## BaMnRhP2(100) slab (I-4m2, #119), 7.8 Å thin film
HSE06 results
remark: doubtful
work function: 3.53 eV

## AgSbSe3(100) slab (C2/m, #12), 20.4 Å thin film
HSE06 results
work function: 5.42 eV

## SnSi4C (Imm2), (100) surface, 7.1 Å film
r²SCAN results
work function: 5.05 eV

## Hf2Ti2VSe10, sheet
rMS-RPBEl results
work function: 5.33 eV